Computed values

With PBEsol, we obtain for a sheet of INZr (constrained to the UNI lattice) a valence band maximum below the vacuum level of 6.0 eV.